First-principles data

TaIr3 (space group R-3m) by MS1 (remark: doubtful: it includes the strain energy of another functional's geometry) -> formation energy from the elements -0.7 eV per atom
InSbSeTe2 (space group R-3m) by r2SCAN+D3(BJ) -> formation energy from the elements -0.3 eV per atom
Nb<sub>2</sub>Sr<sub>3</sub>O<sub>8</sub> (space group R-3m) by MS2 -> formation energy from the elements -3.0 eV per atom
Ca3Hg2As4 (space group C2/m) by DFT-LDA (remark: doubtful: it includes the strain energy of another functional's geometry) -> formation energy from the elements -0.8 eV per atom
SnInAu<sub>6</sub>Sc<sub>8</sub> (space group C2/m) by mBEEF (remark: doubtful: it includes the strain energy of another functional's geometry) -> formation energy from the elements -0.9 eV per atom
RhCoLa<sub>2</sub>O<sub>6</sub> (space group R-3) by DFT (PBEsol) -> formation energy from the elements -2.2 eV per atom
In<sub>3</sub>Y<sub>3</sub>Se<sub>2</sub>S<sub>4</sub> (space group P1) by DFT-LDA (remark: doubtful: it includes the strain energy of another functional's geometry) -> formation energy from the elements -1.4 eV per atom
RuIr<sub>4</sub>Cr (space group Amm2) by MACE-MPA-0 (machine-learned potential) -> formation energy from the elements -0.1 eV per atom
Zr5NbPt2 (space group P-4m2) by DFT (PBEsol) -> formation energy from the elements -0.6 eV per atom
Bi<sub>2</sub>Pd<sub>4</sub>Ca<sub>3</sub> (space group C2/m) by r2SCAN meta-GGA -> formation energy from the elements -0.7 eV per atom
B<sub>5</sub>N<sub>4</sub>P (space group Imm2) by TM (remark: doubtful: it includes the strain energy of another functional's geometry) -> formation energy from the elements -0.7 eV per atom
NiIr<sub>4</sub> (space group R-3m) by HSE06 hybrid DFT (remark: doubtful: it includes the strain energy of another functional's geometry) -> formation energy from the elements 0.0 eV per atom
AuSn<sub>3</sub>Nb<sub>8</sub>C<sub>4</sub> (space group Imm2) by r2SCAN meta-GGA -> formation energy from the elements -0.5 eV per atom
Bi<sub>4</sub>Sn<sub>3</sub>CdCu<sub>4</sub> (space group P-43m) by MACE-MPA-0 (machine-learned potential) -> formation energy from the elements 0.1 eV per atom
Li<sub>4</sub>SO<sub>3</sub>H<sub>4</sub> (space group Pm) by RPA@r2SCAN -> formation energy from the elements -1.4 eV per atom
ZnPd<sub>4</sub>Pt<sub>4</sub> (space group I4/mmm) by PET-OMAD-S (machine-learned potential) -> formation energy from the elements -0.2 eV per atom